Q: What does DFT-HSE06 give for a regular Si-Si bond with added H near the interface of SiO2 on Si(001) (z = 0.2 Å into amorphous SiO2, with z = 0 at interface 2) (remark: one site in one model; the passivant doesn't stay bonded at the defect; the defect moves or rebonds away from this site; this method missed its lab check)?
A: The +1/-1 CTL with respect to the VBM of Si is 0.81 eV.

Task: estimate the DFT-HSE06 result for an O vacancy near the interface of HfO2/SiO2 on Si(001) (2.2 Å deep in a-SiO2 from interface 1 with the top (001) surface of Si, 2-fold Si-coordinated site) (remark: one site in one model; one charge is only metastable; not converged with the cell's size; this method missed its lab check).
Answer: +2/0 CTL with respect to the VBM of Si -0.92 eV, trap level depth E_c − E_t for the +2/0 transition, relative to E_c of silicon 2.05 eV, +2/0 trap level above the valence band edge of amorphous SiO2 2.88 eV, depth of the (+2/0) defect level below the conduction band edge of amorphous SiO2 4.60 eV, +2/0 trap level above the valence band edge of amorphous HfO2 2.27 eV and depth of the (+2/0) defect level below the conduction band edge of amorphous HfO2 3.28 eV